Simulation summary

1. GePb3 [Pmmn]: TASK calculated E_g 0.00 eV
2. Mg2AgH5 [Cmcm]: PBE0-1/3 calculated E_g 3.31 eV
3. La2MnP4Pd3 [P-4m2]: r2SCAN meta-GGA (remark: not the ground state) calculated E_g 0.00 eV
4. La3RhS2 [I4/mmm]: HSE06 hybrid DFT calculated E_g 0.00 eV
5. Pb7SSe5Te [R3m], +3% [0001] uniaxial strain: optPBE-vdW calculated E_g 0.30 eV
6. Mg3O8P2 [Cmce], under biaxial strain of -1% in the (001) plane: SG4 calculated E_g 5.12 eV
7. BrCl2IMn2 [Cm], magnetic ordering: UUD: B3PW91 calculated E_g 3.43 eV
8. CrBiO3 [Pm-3m]: HSE06 hybrid DFT (remark: not the ground state; doubtful) calculated E_g 1.17 eV [observed: CrBiO3 (C2/c): band gap = 2.7 eV (approximate value)]
9. CaNb2S6 [C2/m], -3% [100] uniaxial strain: r2SCAN meta-GGA calculated E_g 1.19 eV
10. AuMgSb [F-43m], under biaxial strain of -1% in the (001) plane: HSE06 hybrid DFT calculated E_g 0.00 eV
11. S4SeTi [P2/m]: r2SCAN0 calculated E_g 1.60 eV
12. C10H16N2O2 [P-1], under 1 GPa: evGW@r2SCAN calculated E_g 5.91 eV
13. monoclinic Te2V: BEEF-vdW calculated E_g 0.00 eV
14. Sb2Te3 [R-3c], -1% [1-100] uniaxial strain: DFT (PBEsol) calculated E_g 0.00 eV [observed: Sb2Te3 (phase not stated): band gap = 0.3 eV (approximate value, p-type)]
15. BaBiNaO6Ti [F-43m], under biaxial strain of -0.5% in the (001) plane: HSE06 hybrid DFT (remark: doubtful: two programs disagree under PBEsol) calculated E_g 2.40 eV
16. CuNbO3 [C2/m], +1.5% [001] uniaxial strain: B3LYP calculated E_g 2.67 eV [observed: unstrained CuNbO3 (C2/m): band gap = 2.0 eV (approximate value)]
17. O6Sn2Ti [P-31m], in the ZrSn2O6 lattice: GW (G0W0 from HSE06) calculated E_g 3.83 eV
18. Ag2SbGaSe4 [Fmm2]: HSE06 hybrid DFT calculated E_g 0.78 eV
19. CdN3 [P2_1/c], under 4 GPa: PBEsol+D3(BJ) calculated E_g 0.79 eV
20. CuLu3O6 [P-1]: DFT (PBEsol) calculated E_g 0.34 eV
21. Hf2Ru [I4/mmm]: r2SCAN meta-GGA calculated E_g 0.00 eV
22. BiGa [I4/m], under 1 GPa: r2SCAN meta-GGA calculated E_g 0.00 eV
23. Co3Ga4Mn [P4/mmm]: rMS-RPBEl calculated E_g 0.00 eV
24. Hf2C [P-3m1], on the lattice of Nb2C: HSE06 hybrid DFT calculated E_g 0.00 eV